Calculated properties

* InGaCdO<sub>4</sub> [R3m], +6.75% [1-100]/[11-20] shear strain: PBE (remark: doubtful: differences from other cells or methods may come from unequal k-meshes, smearings or other settings) conduction-band effective mass 0.14 m₀
* ScAlN<sub>2</sub>O<sub>8</sub> [C2]: PBE ρ 2.850 g/cm^3, average distance from each atom to its closest neighbor 1.466 Å, a 5.726 Å, unit cell dimension b 6.550 Å, unit cell dimension c 7.084 Å, conventional unit-cell parameter β 91.42 deg
* PbSiCSn [R3m], +1.5% [1-100]/[0001] shear strain: rVV10 density of states within about 0.2 eV of the Fermi energy 0.389 states/eV per atom, Fermi velocity averaged over the Fermi surface 7.644 10⁵ m/s, ΔE vs. the undeformed cell -0.012 meV atom⁻¹, shearing stress -0.019 GPa
* MoS<sub>2</sub>, sheet, in-plane ε<sub>xx</sub> = ε<sub>yy</sub> = +1.2%: RPBE ionization energy 5.7 eV